| Formula | Case | Theory | Remark | Result |
|---|---|---|---|---|
| the transition state of the gas-phase silylation VOCl3 + SiH2Cl2 → VO(SiHCl2)Cl2 + HCl | singlet path | ωB97X-D3(BJ) | - | length of the breaking V–Cl bond 2.43 angstrom; V-Cl Mayer bond order (breaking bond) 0.62; length of the breaking H–Si bond 1.98 angstrom; H-Si Mayer bond order (breaking bond) 0.13; r(V–Si) for the bond being formed 2.61 angstrom; Mayer bond order (MBO) of the V–Si bond being formed 0.70 |
| fluorinated m-HfO2(-111), F areal density 18.3 × 10¹⁴ cm⁻² | reaction Hf(hfac)3* + F* + Hhfac(g) → Hf(hfac)4* + HF(g) at a top Hf atom (originally bonded to 6 F; already out on the surface, 6.3 Å from its lattice site), in a rebuilt form of the surface, 1.31 nm² cell | HSE06-D3(BJ)//r2SCAN+rVV10 | not checked against measurements; crowded by its periodic images; the surface has many rebuilt forms, and lower ones may exist; the surface is metastable, as it has a lower form | reaction energy ΔE for taking up the ligand 0.32 eV |